Simulation summary

formula	space group	system	functional	remark	heat of formation [eV per atom]	observed
monoclinic In4AuCu7	P2/m	-	MACE-MPA-0 (machine-learned potential)	-	0.04	-
LaYNi2O6	P4/mmm	-	DFT (PBEsol)	doubtful: it includes the strain energy of another functional's geometry	-2.18	-
orthorhombic Nb2O5	Pmmn	-	MACE-MPA-0+D3(BJ) (machine-learned potential)	-	-2.70	Nb2O5 (phase not stated): formation enthalpy -1900 kJ/mol, or -2.8 eV/atom (298 K)
orthorhombic WV2NbSi8	Pmmm	-	PET-OMat-S (machine-learned potential)	-	-0.39	-
Ir2Si3	P-3m1	-	DFT (PBE)	-	-0.45	-
tetragonal GaInAsSb	I-4m2	-	PET-OMAD-S (machine-learned potential)	-	-0.14	-
rhombohedral Sn3Pb4Se7	R-3m	R-3m ordered phase, 43% dissimilar pairs	DFT-LDA	-	-0.49	-
LiAgAuSn	F-43m	-	PET-OMat-S (machine-learned potential)	-	-0.30	-
trigonal Hg6S5Se	P-3m1	-	MACE-MPA-0 (machine-learned potential)	-	0.02	-
monoclinic NiPtTi2Si2	P2_1/m	-	SCAN	doubtful: it includes the strain energy of another functional's geometry	-1.04	-
NaBiHf2O6	I-42m	-	MACE-MPA-0 (machine-learned potential)	-	-2.80	-
orthorhombic TaBiCa2O6	Pmm2	-	SevenNet-0 (machine-learned potential)	-	-2.45	-
orthorhombic IrS2	Pnnm	-	DFT (PBEsol)	-	-0.42	IrS2 (Pnma): formation enthalpy -138 kJ/mol
rhombohedral CoRuMo2Ta4	R-3m	-	DFT (PBEsol)	-	-0.24	-
hexagonal InB5N6	P-62m	-	revTPSS	doubtful: it includes the strain energy of another functional's geometry	-0.61	-
orthorhombic Sn2SSe	Pmc2_1	-	DFT-LDA	doubtful: it includes the strain energy of another functional's geometry	-0.47	-
tetragonal TiZr2HfO8	P-4m2	-	SevenNet-0 (machine-learned potential)	-	-3.25	-
InGaAsBi	Pmm2	-	PBE+D3(BJ)	doubtful: it includes the strain energy of another functional's geometry	-0.03	-
Mg2CdZnO4	C2/m	-	DFT (PBE)	doubtful: the cell isn't fully relaxed	-1.78	-
InSb	Immm	-	r2SCAN meta-GGA	-	-0.04	InSb (F-43m): formation enthalpy -31.13 kJ/mol, or -0.1613 eV/atom (298 K)
Cs2HgGeCl6	Amm2	-	DFT (PBEsol)	-	-1.34	-
rhombohedral W4Nb	R-3m	-	DFT (PBEsol)	-	-0.04	-
hexagonal ReWSe4	P-6m2	-	optB88-vdW	doubtful: it includes the strain energy of another functional's geometry	-0.26	-
rhombohedral MoSnNa2O6	R-3	-	DFT (PBEsol)	-	-1.92	-
LiTlIn2C2	P-6m2	-	DFT (PBEsol)	-	0.38	-
GeSiCSn	Pmm2	-	LAK	doubtful: it includes the strain energy of another functional's geometry	0.54	-
hexagonal WSTe	P6_3mc	-	r2SCAN meta-GGA	doubtful: it includes the strain energy of another functional's geometry	-0.41	-
tetragonal W2LaLiSe8	I-4	-	DFT (PBE)	doubtful: it includes the strain energy of another functional's geometry	-0.56	-
Pb2BiNbO6	Amm2	-	r²SCAN+rVV10	-	-1.82	-
hexagonal Zn5Y	P6/mmm	-	WC	doubtful: it includes the strain energy of another functional's geometry	-0.39	-
hexagonal CuCsI3	P6_3/mmc	-	DFT (PBE)	-	-0.76	-
rhombohedral SnCuLa2O6	R-3	-	SevenNet-l3i5 (machine-learned potential)	-	-2.28	-